Calculated properties

crystal  symmetry  functional  calculated energy gap [eV]
Na2PbI4  C2/m  r2SCAN+rVV10  3.04